DFT results

PBEsol run on SrGa4ThN6 (Cm, No. 8), (010) slab, alt. termination finished: surface energy σ = 1.80 J/m^2
r2SCAN+rVV10 run on CaNiCo2O6 (R-3, No. 148), (2-1-13) slab, spin-paired calculation finished: surface energy σ = 1.73 J/m^2
r2SCAN+rVV10 run on ordered Cs2TeSe1.5S0.5 (Pm, No. 6), (011) slab finished: surface energy σ = 0.25 J/m^2
r2SCAN+rVV10 run on LiMoOBrF4 (P1), (1-10) surface finished: surface energy σ = 0.24 J/m^2
r2SCAN run on YCu2Zn (P63/mmc), (10-12) surface finished: surface energy σ = 1.36 J/m^2
r2SCAN+rVV10 run on Cs2TeSe2 (Cmc2_1, No. 36), (221) slab finished: surface energy σ = 0.29 J/m^2
r2SCAN run on In3Se4 (R-3m, No. 166), (0001) slab finished: surface energy σ = 0.04 J/m^2
PBEsol run on ScRu2Sb (Fm-3m, No. 225), (111) slab finished: surface energy σ = 2.37 J/m^2
r2SCAN+rVV10 run on Ag2Bi4O6(CO3) (Fmm2), (311) surface finished: surface energy σ = 0.77 J/m^2
r2SCAN+rVV10 run on TiP2O7 (titanium diphosphate) (Pc, No. 7), (100) slab (remark: may be polar) finished: surface energy σ = 0.59 J/m^2
r2SCAN run on Rb2Ba2Mg7Ga4F24 (Fd-3m, No. 227), (111) slab (remark: may be polar) finished: surface energy σ = 0.59 J/m^2
r2SCAN run on MgZr2O5 (Cmcm, No. 63), (023) slab finished: surface energy σ = 1.07 J/m^2